Computed values

Task: estimate the r2SCAN with HSE06 band edges result for Ge on P's site in SrP2 in P21/c (site 4e at 0.43 0.6 0.28, in the growth that favours it most).
Answer: defect formation energy E^f for a mid-gap Fermi level 1.00 eV

Q: What does r2SCAN with HSE06 band edges give for interstitial P in BeSiP2 in I-42d (in the growth that favours it most) (remark: further charges may be stable)?
A: The defect formation energy E^f for a mid-gap Fermi level is 3.88 eV.